Q: What does r²SCAN+rVV10 give for PdBr4Cl in P-1?
A: The hole effective mass along a direction 18° from [110] is 5.7 m₀, the hole effective mass along a direction 9° from [1−10] is 14 m₀ and the m_h* (19° from c*) is 19 m₀.

Q: What does r2SCAN give for Ca2PbZrO6 in R3?
A: The hole effective mass in the ab plane is 4.9 m₀ and the c-axis hole mass m_h,c is 3.9 m₀.

Task: estimate the r²SCAN+rVV10 result for CsRbBi in R3m.
Answer: hole effective mass in the ab plane 6.1 m₀ and c-axis hole mass m_h,c 1.3 m₀

Q: What does r²SCAN+rVV10 give for Cd₃PI₂Cl in #6?
A: The hole effective mass along the b axis is 0.20 m₀, the c-axis hole mass m_h,c is 2.1 m₀ and the m_h* normal to the bc plane is 5.4 m₀.